DFT results

HSE06 on r²SCAN geometries predicts that an O atom (bonded to 2 In and 1 Ga; 3.69 Å from the defect) at two interstitial H from a split H2 (charge 0; as one H on metal and a hydroxyl; the metals nearest to either H are Zn at 1.7 Å, Zn at 1.8 Å, Ga at 2.3 Å, Zn at 2.5 Å and In at 2.7 Å) in amorphous In-Ga-Zn-O (In:Ga:Zn = 1:3:6) (remark: such values missed their lab check; a learned potential made the glass) has a ¹⁷O quadrupolar coupling constant C_Q of 2.66 MHz.
ωB97M-V/SMD//B3LYP-D4 gives HF2⁻ attack on a ScCl2(H2O)-OSc(OH)2(H2O) cluster representing Sc2O3 with Sc–O bond rupture in aqueous medium (microsolvated by 3 extra waters, 1 mol/L etchant, metal binds the entering ligand first) (remark: this method missed its lab check; includes the metal's uptake of water; the metal may hold too few waters; forms with a further bridge, which can be much lower, were left out) a ΔG of INT3 vs. separated reactants (bond intact, new ligand other than H2O on the metal, 25 °C) of -138.1 kJ mol⁻¹, a Gibbs free energy of the fourth transition state (Sc-O bond cleavage) relative to the separated reactants at 25 °C of -119.2 kJ mol⁻¹ and a ΔG(separated reactants → product complex) at 25 °C of -149.7 kJ mol⁻¹.